DFT results

DFT (PBEsol) gives rock-salt MgO with 2 Ba for Mg in 16 formula units (one quasi-random cell, stress-free, space group Fmm2, pseudocubic axes a ≤ b ≤ c) (remark: the same calculation in r2SCAN+rVV10 missed its lab check; the rock-salt cell is partly reconstructed) a soft-mode wavenumber along a of 332 cm⁻¹, a soft phonon frequency for polarization along b of 276 cm⁻¹, a soft phonon frequency for polarization along c of 276 cm⁻¹, a soft-mode fraction of the ionic dielectric constant along a of 0.15, a soft-mode fraction of the ionic dielectric constant along b of 0.10 and a proportion of the ionic dielectric response along c arising from the soft phonon of 0.10.

r2SCAN+rVV10 predicts that Ruddlesden-Popper Sr3Ti2O7 with 1 Sr replaced by Pb per 2 formula units (stress-free, space group P1, the ideal Ruddlesden-Popper cell's axes a ≤ b) (remark: this method missed its lab check; the cell is polar, so this may be a frozen ferroelectric's response) has a soft-mode wavenumber along a of 63 cm⁻¹, a soft phonon frequency for polarization along b of 112 cm⁻¹, a soft phonon frequency for polarization along c of 184 cm⁻¹, a soft-mode fraction of the ionic dielectric constant along a of 0.11, a soft-mode fraction of the ionic dielectric constant along b of 0.28 and a proportion of the ionic dielectric response along c arising from the soft phonon of 0.26.

DFT (PBEsol) predicts that anatase TiO2 with 2 Ga for Ti and 2 interstitial H in 8 formula units (lowest arrangement found, stress-free, space group P21, the ideal anatase cell's axes a ≤ b) (remark: the same calculation in r2SCAN+rVV10 missed its lab check) has a soft-mode wavenumber along a of 248 cm⁻¹, a soft phonon frequency for polarization along b of 248 cm⁻¹, a soft phonon frequency for polarization along c of 291 cm⁻¹, a soft-mode fraction of the ionic dielectric constant along a of 0.13, a soft-mode fraction of the ionic dielectric constant along b of 0.13 and a proportion of the ionic dielectric response along c arising from the soft phonon of 0.29.

DFT-LDA gives rutile TiO2 with 1 Be for Ti and 1 O vacancy in 12 formula units (lowest arrangement found, stress-free, space group P1, the ideal rutile cell's axes a ≤ b) (remark: the same calculation in r2SCAN+rVV10 missed its lab check; the cell is polar, so this may be a frozen ferroelectric's response; undoped rutile TiO2 comes out much too soft) a soft-mode wavenumber along a of 190 cm⁻¹, a soft phonon frequency for polarization along b of 93 cm⁻¹, a soft phonon frequency for polarization along c of 56 cm⁻¹, a soft-mode fraction of the ionic dielectric constant along a of 0.10, a soft-mode fraction of the ionic dielectric constant along b of 0.14 and a proportion of the ionic dielectric response along c arising from the soft phonon of 0.11.

DFT-LDA gives perovskite SrTiO3 with 4 Sr replaced by Ba in a supercell of 8 formula units (one quasi-random cell, (001) film at 0% biaxial strain, space group Cc, pseudocubic axes a ≤ b) (remark: the same calculation in r2SCAN+rVV10 missed its lab check; for one orientation of the dopants; the cell is polar, so this may be a frozen ferroelectric's response; r2SCAN+rVV10 missed a lab check of how strain shifts anatase's soft mode; omits the quantum motion that keeps real SrTiO3 non-polar) a soft-mode wavenumber along a of 79 cm⁻¹, a soft phonon frequency for polarization along b of 79 cm⁻¹, a soft phonon frequency for polarization along c of 79 cm⁻¹, a soft-mode fraction of the ionic dielectric constant along a of 0.17, a soft-mode fraction of the ionic dielectric constant along b of 0.17 and a proportion of the ionic dielectric response along c arising from the soft phonon of 0.60.

DFT (PBEsol) gives rutile TiO2 with 1 La for Ti and 1 interstitial H in 8 formula units (lowest arrangement found, stress-free, space group P1, the ideal rutile cell's axes a ≤ b) (remark: the same calculation in r2SCAN+rVV10 missed its lab check; the rutile cell is partly reconstructed; undoped rutile TiO2 comes out much too soft) a soft-mode wavenumber along a of 216 cm⁻¹, a soft phonon frequency for polarization along b of 216 cm⁻¹, a soft phonon frequency for polarization along c of 204 cm⁻¹, a soft-mode fraction of the ionic dielectric constant along a of 0.15, a soft-mode fraction of the ionic dielectric constant along b of 0.12 and a proportion of the ionic dielectric response along c arising from the soft phonon of 0.29.

r2SCAN+rVV10 gives rutile TiO2 with 1 Ga for Ti and 1 interstitial Li in 8 formula units (lowest arrangement found, stress-free, space group P-1, the ideal rutile cell's axes a ≤ b) (remark: this method missed its lab check; undoped rutile TiO2 comes out much too soft) a soft-mode wavenumber along a of 35 cm⁻¹, a soft phonon frequency for polarization along b of 35 cm⁻¹, a soft phonon frequency for polarization along c of 119 cm⁻¹, a soft-mode fraction of the ionic dielectric constant along a of 0.65, a soft-mode fraction of the ionic dielectric constant along b of 0.28 and a proportion of the ionic dielectric response along c arising from the soft phonon of 0.27.

DFT (PBEsol) gives TiO2:Al (rutile, 2 Al_Ti + 1 V_O in 8 f.u.) (lowest arrangement found, (110) film strained 50% of the way to the lattice of SnO2, space group P1, the ideal rutile cell's axes a ≤ b) (remark: the same calculation in r2SCAN+rVV10 missed its lab check; functionals disagree on whether it's polar; the cell is polar, so this may be a frozen ferroelectric's response; its symmetry isn't settled; r2SCAN+rVV10 missed a lab check of how strain shifts anatase's soft mode; undoped rutile TiO2 comes out much too soft) a soft-mode wavenumber along a of 21 cm⁻¹, a soft phonon frequency for polarization along b of 21 cm⁻¹, a soft phonon frequency for polarization along c of 16 cm⁻¹, a soft-mode fraction of the ionic dielectric constant along a of 0.70, a soft-mode fraction of the ionic dielectric constant along b of 0.71 and a proportion of the ionic dielectric response along c arising from the soft phonon of 0.12.

r2SCAN+rVV10 predicts that SrTiO3 perovskite with 2 Nb on Ti sites and 1 strontium vacancy per 8 f.u. (most favorable arrangement found, cell and ions relaxed, space group P2, referred to pseudo-cubic axes a ≤ b ≤ c) (remark: this method missed its lab check; the cell is polar, so this may be a frozen ferroelectric's response; omits the quantum motion that keeps real SrTiO3 non-polar) has a soft-mode wavenumber along a of 57 cm⁻¹, a soft phonon frequency for polarization along b of 57 cm⁻¹, a soft phonon frequency for polarization along c of 80 cm⁻¹, a soft-mode fraction of the ionic dielectric constant along a of 0.14, a soft-mode fraction of the ionic dielectric constant along b of 0.38 and a proportion of the ionic dielectric response along c arising from the soft phonon of 0.13.

r2SCAN+rVV10 gives GdScO3 with the perovskite structure (coherently strained (001) film, biaxial ε_∥ = +2%, P21/m symmetry, referred to pseudocubic axes with b ≥ a) (remark: this method missed its lab check; r2SCAN+rVV10 missed a lab check of how strain shifts anatase's soft mode) a soft-mode wavenumber along a of 95 cm⁻¹, a soft phonon frequency for polarization along b of 120 cm⁻¹, a soft phonon frequency for polarization along c of 168 cm⁻¹, a soft-mode fraction of the ionic dielectric constant along a of 0.11, a soft-mode fraction of the ionic dielectric constant along b of 0.52 and a proportion of the ionic dielectric response along c arising from the soft phonon of 0.20.

DFT-LDA predicts that perovskite BaTiO3 with 5 Ti replaced by Sn in a supercell of 8 formula units (one quasi-random cell, stress-free, space group Amm2, pseudocubic axes a ≤ b ≤ c) (remark: the same calculation in r2SCAN+rVV10 missed its lab check) has a soft-mode wavenumber along a of 145 cm⁻¹, a soft phonon frequency for polarization along b of 233 cm⁻¹, a soft phonon frequency for polarization along c of 233 cm⁻¹, a soft-mode fraction of the ionic dielectric constant along a of 0.15, a soft-mode fraction of the ionic dielectric constant along b of 0.10 and a proportion of the ionic dielectric response along c arising from the soft phonon of 0.10.

DFT-LDA predicts that TiO2:Sc (rutile, 2 Sc_Ti + 1 V_O in 8 f.u.) (lowest-energy configuration found, (001) film under +2% biaxial strain, space group Imm2, ideal rutile axes with a ≤ b) (remark: the same calculation in r2SCAN+rVV10 missed its lab check; r2SCAN+rVV10 missed a lab check of how strain shifts anatase's soft mode; undoped rutile TiO2 comes out much too soft) has a soft-mode wavenumber along a of 209 cm⁻¹, a soft phonon frequency for polarization along b of 209 cm⁻¹, a soft phonon frequency for polarization along c of 278 cm⁻¹, a soft-mode fraction of the ionic dielectric constant along a of 0.59, a soft-mode fraction of the ionic dielectric constant along b of 0.59 and a proportion of the ionic dielectric response along c arising from the soft phonon of 0.53.

r2SCAN+rVV10 predicts that rutile TiO2 with 2 Al for Ti and 1 O vacancy in 8 formula units (lowest arrangement found, (101) film at +1% biaxial strain, space group P1, the ideal rutile cell's axes) (remark: this method missed its lab check; r2SCAN+rVV10 missed a lab check of how strain shifts anatase's soft mode; undoped rutile TiO2 comes out much too soft) has a soft-mode wavenumber along a of 264 cm⁻¹, a soft phonon frequency for polarization along b of 264 cm⁻¹, a soft phonon frequency for polarization along c of 133 cm⁻¹, a soft-mode fraction of the ionic dielectric constant along a of 0.13, a soft-mode fraction of the ionic dielectric constant along b of 0.20 and a proportion of the ionic dielectric response along c arising from the soft phonon of 0.40.

r2SCAN+rVV10 gives a (001)-oriented TiO2/SiO2 superlattice in the rutile structure (1 and 1 cation planes in turn, stress-free, space group Cmmm, the ideal rutile cell's axes a ≤ b) (remark: this method missed its lab check; undoped rutile TiO2 comes out much too soft) a soft-mode wavenumber along a of 261 cm⁻¹, a soft phonon frequency for polarization along b of 261 cm⁻¹, a soft phonon frequency for polarization along c of 130 cm⁻¹, a soft-mode fraction of the ionic dielectric constant along a of 0.59, a soft-mode fraction of the ionic dielectric constant along b of 0.59 and a proportion of the ionic dielectric response along c arising from the soft phonon of 0.89.

DFT-LDA gives TiO2 (rutile) ((101) film strained 25% of the way to the lattice of IrO2, space group P21/c, the ideal rutile cell's axes) (remark: the same calculation in r2SCAN+rVV10 missed its lab check; r2SCAN+rVV10 missed a lab check of how strain shifts anatase's soft mode; undoped rutile TiO2 comes out much too soft) a soft-mode wavenumber along a of 127 cm⁻¹, a soft phonon frequency for polarization along b of 136 cm⁻¹, a soft phonon frequency for polarization along c of 127 cm⁻¹, a soft-mode fraction of the ionic dielectric constant along a of 0.30, a soft-mode fraction of the ionic dielectric constant along b of 0.97 and a proportion of the ionic dielectric response along c arising from the soft phonon of 0.72.

r2SCAN+rVV10 predicts that a (100)-oriented TiO2/GeO2 superlattice in the rutile structure (5/1 cation-layer period, stress-free, P2/m symmetry, axes of the parent rutile cell) (remark: this method missed its lab check; undoped rutile TiO2 comes out much too soft) has a soft-mode wavenumber along a of 202 cm⁻¹, a soft phonon frequency for polarization along b of 150 cm⁻¹, a soft phonon frequency for polarization along c of 81 cm⁻¹, a soft-mode fraction of the ionic dielectric constant along a of 0.33, a soft-mode fraction of the ionic dielectric constant along b of 0.11 and a proportion of the ionic dielectric response along c arising from the soft phonon of 0.19.

r2SCAN+rVV10 gives the anatase phase of TiO2 ((100) film at +0.5% biaxial strain, space group Imma, the ideal anatase cell's axes) (remark: this method missed its lab check; r2SCAN+rVV10 missed a lab check of how strain shifts anatase's soft mode) a soft-mode wavenumber along a of 249 cm⁻¹, a soft phonon frequency for polarization along b of 227 cm⁻¹, a soft phonon frequency for polarization along c of 336 cm⁻¹, a soft-mode fraction of the ionic dielectric constant along a of 0.80, a soft-mode fraction of the ionic dielectric constant along b of 0.85 and a proportion of the ionic dielectric response along c arising from the soft phonon of 1.

DFT (PBEsol) gives perovskite SrTiO3 with 1 Ge for Ti in 8 formula units (stress-free, space group R3, pseudocubic axes a ≤ b ≤ c) (remark: the same calculation in r2SCAN+rVV10 missed its lab check; functionals disagree on whether it's polar; the cell is polar, so this may be a frozen ferroelectric's response; its symmetry isn't settled; omits the quantum motion that keeps real SrTiO3 non-polar) a soft-mode wavenumber along a of 19 cm⁻¹, a soft phonon frequency for polarization along b of 19 cm⁻¹, a soft phonon frequency for polarization along c of 19 cm⁻¹, a soft-mode fraction of the ionic dielectric constant along a of 0.14, a soft-mode fraction of the ionic dielectric constant along b of 0.14 and a proportion of the ionic dielectric response along c arising from the soft phonon of 0.14.

r2SCAN+rVV10 predicts that a (110)-oriented TiO2/GeO2 superlattice in the rutile structure (2 and 1 cation planes in turn, stress-free, space group Cmmm, the ideal rutile cell's axes a ≤ b) (remark: this method missed its lab check; undoped rutile TiO2 comes out much too soft) has a soft-mode wavenumber along a of 91 cm⁻¹, a soft phonon frequency for polarization along b of 91 cm⁻¹, a soft phonon frequency for polarization along c of 82 cm⁻¹, a soft-mode fraction of the ionic dielectric constant along a of 0.12, a soft-mode fraction of the ionic dielectric constant along b of 0.12 and a proportion of the ionic dielectric response along c arising from the soft phonon of 0.59.

DFT (PBEsol) gives SrTiO3 with the perovskite structure ((001) film at 0% biaxial strain, space group Cc, pseudocubic axes a ≤ b) (remark: the same calculation in r2SCAN+rVV10 missed its lab check; functionals disagree on how polar it is; the cell is polar, so this may be a frozen ferroelectric's response; its symmetry isn't settled; r2SCAN+rVV10 missed a lab check of how strain shifts anatase's soft mode; omits the quantum motion that keeps real SrTiO3 non-polar) a soft-mode wavenumber along a of 26 cm⁻¹, a soft phonon frequency for polarization along b of 28 cm⁻¹, a soft phonon frequency for polarization along c of 26 cm⁻¹, a soft-mode fraction of the ionic dielectric constant along a of 0.11, a soft-mode fraction of the ionic dielectric constant along b of 0.22 and a proportion of the ionic dielectric response along c arising from the soft phonon of 0.36.

DFT-LDA predicts that SrZrO3 with the perovskite structure (epitaxial (110) film, in-plane biaxial strain of -2%, orthorhombic Pnma, pseudocubic cell with a ≤ b) (remark: the same calculation in r2SCAN+rVV10 missed its lab check; r2SCAN+rVV10 missed a lab check of how strain shifts anatase's soft mode) has a soft-mode wavenumber along a of 166 cm⁻¹, a soft phonon frequency for polarization along b of 166 cm⁻¹, a soft phonon frequency for polarization along c of 149 cm⁻¹, a soft-mode fraction of the ionic dielectric constant along a of 0.11, a soft-mode fraction of the ionic dielectric constant along b of 0.11 and a proportion of the ionic dielectric response along c arising from the soft phonon of 0.25.

DFT (PBEsol) gives rutile TiO2 with 1 Al_Ti and 1 H_i per 8-f.u. cell (most stable configuration found, (110)-oriented film coherently strained on IrO2, P1 symmetry, ideal rutile axes with a ≤ b) (remark: the same calculation in r2SCAN+rVV10 missed its lab check; the cell is polar, so this may be a frozen ferroelectric's response; r2SCAN+rVV10 missed a lab check of how strain shifts anatase's soft mode; undoped rutile TiO2 comes out much too soft) a soft-mode wavenumber along a of 140 cm⁻¹, a soft phonon frequency for polarization along b of 80 cm⁻¹, a soft phonon frequency for polarization along c of 108 cm⁻¹, a soft-mode fraction of the ionic dielectric constant along a of 0.18, a soft-mode fraction of the ionic dielectric constant along b of 0.17 and a proportion of the ionic dielectric response along c arising from the soft phonon of 0.14.

DFT-LDA predicts that TiO2 (anatase, 8 f.u.) with 2 of the Ti sites occupied by Er and 1 of the O sites vacant (lowest in energy of the arrangements tried, cell shape and volume relaxed, space group P1, parent anatase cell axes with a ≤ b) (remark: the same calculation in r2SCAN+rVV10 missed its lab check; the anatase cell is probably only metastable; the anatase cell is partly reconstructed) has a soft-mode wavenumber along a of 445 cm⁻¹, a soft phonon frequency for polarization along b of 125 cm⁻¹, a soft phonon frequency for polarization along c of 365 cm⁻¹, a soft-mode fraction of the ionic dielectric constant along a of 0.10, a soft-mode fraction of the ionic dielectric constant along b of 0.17 and a proportion of the ionic dielectric response along c arising from the soft phonon of 0.18.

DFT-LDA gives TiO2 (anatase, 16 f.u.) with 1 of the Ti sites occupied by Be and 1 of the O sites vacant (lowest in energy of the arrangements tried, cell shape and volume relaxed, space group P1, parent anatase cell axes with a ≤ b) (remark: the same calculation in r2SCAN+rVV10 missed its lab check; the cell is polar, so this may be a frozen ferroelectric's response) a soft-mode wavenumber along a of 233 cm⁻¹, a soft phonon frequency for polarization along b of 258 cm⁻¹, a soft phonon frequency for polarization along c of 343 cm⁻¹, a soft-mode fraction of the ionic dielectric constant along a of 0.19, a soft-mode fraction of the ionic dielectric constant along b of 0.10 and a proportion of the ionic dielectric response along c arising from the soft phonon of 0.22.

DFT (PBEsol) predicts that (Sc, F) co-doped rutile TiO2 with 1 Sc replacing Ti and 1 F replacing O in 16 formula units (lowest-energy arrangement identified, zero stress, space group Cm (No. 8), axes of the ideal rutile cell with a ≤ b) (remark: the same calculation in r2SCAN+rVV10 missed its lab check; functionals disagree on how polar it is; the cell is polar, so this may be a frozen ferroelectric's response; undoped rutile TiO2 comes out much too soft) has a soft-mode wavenumber along a of 31 cm⁻¹, a soft phonon frequency for polarization along b of 31 cm⁻¹, a soft phonon frequency for polarization along c of 51 cm⁻¹, a soft-mode fraction of the ionic dielectric constant along a of 0.65, a soft-mode fraction of the ionic dielectric constant along b of 0.65 and a proportion of the ionic dielectric response along c arising from the soft phonon of 0.47.

r2SCAN+rVV10 predicts that rutile TiO2 ((110) film strained 50% of the way to the lattice of MoO2, space group Imma, the ideal rutile cell's axes a ≤ b) (remark: this method missed its lab check; r2SCAN+rVV10 missed a lab check of how strain shifts anatase's soft mode; undoped rutile TiO2 comes out much too soft) has a soft-mode wavenumber along a of 118 cm⁻¹, a soft phonon frequency for polarization along b of 118 cm⁻¹, a soft phonon frequency for polarization along c of 116 cm⁻¹, a soft-mode fraction of the ionic dielectric constant along a of 0.18, a soft-mode fraction of the ionic dielectric constant along b of 0.18 and a proportion of the ionic dielectric response along c arising from the soft phonon of 0.20.

DFT-LDA predicts that rutile TiO2 with 2 Ga for Ti and 1 O vacancy in 8 formula units (lowest arrangement found, (110) film at -2% biaxial strain, space group Cm, the ideal rutile cell's axes a ≤ b) (remark: the same calculation in r2SCAN+rVV10 missed its lab check; for one orientation of the dopants; the cell is polar, so this may be a frozen ferroelectric's response; r2SCAN+rVV10 missed a lab check of how strain shifts anatase's soft mode; undoped rutile TiO2 comes out much too soft) has a soft-mode wavenumber along a of 61 cm⁻¹, a soft phonon frequency for polarization along b of 61 cm⁻¹, a soft phonon frequency for polarization along c of 314 cm⁻¹, a soft-mode fraction of the ionic dielectric constant along a of 0.62, a soft-mode fraction of the ionic dielectric constant along b of 0.62 and a proportion of the ionic dielectric response along c arising from the soft phonon of 0.14.

DFT-LDA gives perovskite SrTiO3 with 1 Sr replaced by Ba in a supercell of 4 formula units ((001) film clamped to the lattice of LaNiO3, space group Cmm2, pseudocubic axes a ≤ b) (remark: the same calculation in r2SCAN+rVV10 missed its lab check; for one orientation of the dopants; the cell is polar, so this may be a frozen ferroelectric's response; r2SCAN+rVV10 missed a lab check of how strain shifts anatase's soft mode; omits the quantum motion that keeps real SrTiO3 non-polar) a soft-mode wavenumber along a of 186 cm⁻¹, a soft phonon frequency for polarization along b of 99 cm⁻¹, a soft phonon frequency for polarization along c of 114 cm⁻¹, a soft-mode fraction of the ionic dielectric constant along a of 0.12, a soft-mode fraction of the ionic dielectric constant along b of 0.20 and a proportion of the ionic dielectric response along c arising from the soft phonon of 0.15.

r2SCAN+rVV10 gives perovskite SrTiO3 with 1 N and 1 F both substituting for O per 4 formula units (Pm-symmetry configuration, lowest in energy of those found, stress σ = 0, pseudocubic directions with c ≥ b ≥ a) (remark: this method missed its lab check; functionals give different space groups; the cell is polar, so this may be a frozen ferroelectric's response; omits the quantum motion that keeps real SrTiO3 non-polar) a soft-mode wavenumber along a of 114 cm⁻¹, a soft phonon frequency for polarization along b of 150 cm⁻¹, a soft phonon frequency for polarization along c of 135 cm⁻¹, a soft-mode fraction of the ionic dielectric constant along a of 0.23, a soft-mode fraction of the ionic dielectric constant along b of 0.78 and a proportion of the ionic dielectric response along c arising from the soft phonon of 0.43.

DFT-LDA predicts that perovskite CaTiO3 with 2 Ca replaced by La and 2 Ti by Sc in a supercell of 8 formula units (one quasirandom arrangement, vanishing stress tensor, sp. gr. P1, pseudocubic directions labeled so that a ≤ b ≤ c) (remark: the same calculation in r2SCAN+rVV10 missed its lab check; the perovskite cell's tilts and polarity may come from its cation order; functionals disagree on how polar it is; the cell is polar, so this may be a frozen ferroelectric's response) has a soft-mode wavenumber along a of 34 cm⁻¹, a soft phonon frequency for polarization along b of 117 cm⁻¹, a soft phonon frequency for polarization along c of 84 cm⁻¹, a soft-mode fraction of the ionic dielectric constant along a of 0.79, a soft-mode fraction of the ionic dielectric constant along b of 0.12 and a proportion of the ionic dielectric response along c arising from the soft phonon of 0.47.

DFT-LDA predicts that TiO2 in the rutile structure with Ti partially replaced by Ba and Ta (1 and 2, respectively, in 16 formula units) (lowest-energy configuration in the search, zero-stress geometry, symmetry P1, a ≤ b along the parent rutile axes) (remark: the same calculation in r2SCAN+rVV10 missed its lab check; the rutile cell is partly reconstructed; the rutile cell can't hold a distortion that may lower it; the cell is polar, so this may be a frozen ferroelectric's response; undoped rutile TiO2 comes out much too soft) has a soft-mode wavenumber along a of 90 cm⁻¹, a soft phonon frequency for polarization along b of 153 cm⁻¹, a soft phonon frequency for polarization along c of 57 cm⁻¹, a soft-mode fraction of the ionic dielectric constant along a of 0.12, a soft-mode fraction of the ionic dielectric constant along b of 0.37 and a proportion of the ionic dielectric response along c arising from the soft phonon of 0.25.

r2SCAN+rVV10 predicts that anatase-type TiO2 with Ti-site co-doping by 1 La and 1 Sb per 8 formula units (lowest in energy of the arrangements tried, cell shape and volume relaxed, space group P1, parent anatase cell axes with a ≤ b) (remark: this method missed its lab check; the cell is polar, so this may be a frozen ferroelectric's response) has a soft-mode wavenumber along a of 253 cm⁻¹, a soft phonon frequency for polarization along b of 37 cm⁻¹, a soft phonon frequency for polarization along c of 242 cm⁻¹, a soft-mode fraction of the ionic dielectric constant along a of 0.13, a soft-mode fraction of the ionic dielectric constant along b of 0.39 and a proportion of the ionic dielectric response along c arising from the soft phonon of 0.10.